First-principles data

With HSE06-D3(BJ)//r2SCAN+rVV10, we obtain for the reaction [C4H9S]* + Ru(tmm)(CO)3 → [C4H9S]Ru(tmm)(CO)2* + CO (Ru(tmm)(CO)3 = tricarbonyl(trimethylenemethane)ruthenium) at a full inhibitor layer of butanethiol (bound by BuSH + F* → C4H9S* + HF; 4.2 per nm²), less one molecule per cell, on amorphous HfO2 surface with 6.7 F atoms per nm² (A = 1.19 nm² per cell) (remark: not checked against measurements; one patch of a glass that a learned potential made; the slab has a lower form) a ΔE_rxn (separated reactants → adsorbed products) of 0.60 eV.